At the DD-RSH-CAM level, a lithium interstitial defect ($\mathrm{Li_{i}}$) in PbZrO$_3$ [Pbam] (remark: this charge state isn't settled) shows a d$_{min}$(Li–O), q = -1 of 1.94 angstrom.